| Formula | System | Functional | Remark | Activation barrier (from the adsorbed state) [eV] | Transition-state energy (relative to the separated reactants) [eV] | Reverse barrier [eV] |
|---|---|---|---|---|---|---|
| bare In0.5Ga0.5As(110) | reaction PH3(g) → PH2* + H* (dissociative adsorption; PH2 goes to the Ga atom and H to the As atom) at two bonded surface atoms (bare Ga and bare As), 1.46 nm² surface cell | HSE06-D3(BJ)//r2SCAN+rVV10 | r2SCAN+rVV10 missed its lab check on barriers; one random arrangement of the alloy | 1.39 | 0.49 | 1.15 |